Calculated properties

At the r2SCAN+SOC level, the (110) surface of tetragonal GaGe₂Sb in I-42d, no. 122 (slab thickness = 10.4 Å) (remark: doubtful: it includes the strain energy of another functional's geometry) shows a γ_surf of 0.80 J m-2.
At the r²SCAN level, Cs_Rb in vacancy-ordered double perovskite PtRb₂Cl₆ (1 out of 8) shows an energy of substitution of -0.12 eV.
At the LDA level, the (100) surface of Co4Ni5 in I4/mmm (11.0 Å film) shows a density of states N(E) averaged over approximately E_F ± 0.2 eV of 1.244 states/eV per atom, an electron spin polarization in an energy window around E_F of -71.08 % and a maximum local spin moment of 1.856 Bohr magnetons.
At the MACE-MPA-0 (machine-learned potential) level, the (100) surface of Y2Mo2Ge2C in C2/m (4.6 Å film) shows a γ_surf of 2.36 J m-2.
At the HSE06 level, orthorhombic BiTlRbCs in Imm2, no. 44 shows a computed smallest direct gap of 0.880 eV.
At the r²SCAN level, the (010) surface of NaO2Br in P21/c (11.3 Å film) shows an ionisation energy of 4.88 eV.
At the PBEsol level, Mn3FeB3C in Pm shows a density of states N(E) averaged over approximately E_F ± 0.4 eV of 0.618 states/eV per atom, an electron spin polarization in an energy window around E_F of -19.17 %, a G_VRH of 156.8 GPa, a VRH-averaged elastic modulus E of 402.6 GPa, a highest Gamma-point phonon wavenumber of the calculated cell of 826.5 cm^-1 and a maximum local spin moment of 1.638 Bohr magnetons.
According to PBEsol, monoclinic PtBa₆S₅ in C2/m, no. 12 (remark: without LO-TO splitting) has a highest-frequency Γ mode without LO–TO splitting of 212 cm^-1.
According to r2SCAN+rVV10, tetragonal Zn₅Zr₄Hf in P4/mmm, no. 123 has a density of states N(E) averaged over approximately E_F ± 0.4 eV of 0.419 states/eV per atom.
At the PBEsol level, monoclinic SnSiGeSe₆ in C2, no. 5 (remark: doubtful) shows a harmonic mean of the directional hole effective masses of 0.734 m_0.
At the r²SCAN level, the (11-20) surface of hexagonal CuNiSr₂P₂ in P-6m2, no. 187 (slab thickness = 4.0 Å) shows an average nearest-neighbour interatomic distance of 2.407 Å, a z_max − z_min of the slab's atomic positions of 2.133 Å and a shortest interatomic contact of 2.064 Å.
According to HSE06, triclinic Hg₂Cu₄Si₂Te₇S in P1, no. 1 has a cell volume per atom of 27.2 Å^3/atom.
At the HSE06 level, the (110) surface of tetragonal ZnCo₂Ge in P4/mmm, no. 123 (slab thickness = 6.0 Å) (remark: doubtful: it includes the strain energy of another functional's geometry) shows a γ_surf of 1.52 J m-2.
According to PBEsol, Si_Zn in ilmenite-type TiZnO₃ (1 out of 8) (remark: doubtful) has an energy of substitution of -0.17 eV.
At the PBEsol level, CoNi3Cu10 in C2 shows a cell volume per atom of 11.0 Å^3/atom.
At the r²SCAN level, rhombohedral Mo₄NbTa₂Ti in R-3m, no. 166 shows a density of states N(E) averaged over approximately E_F ± 0.2 eV of 0.961 states/eV per atom.